{"compound": "GeO₄Si", "space_group": "I4₁md", "method": "DD-r²SCANH with spin-orbit coupling", "calculated band gap [eV]": 6.85}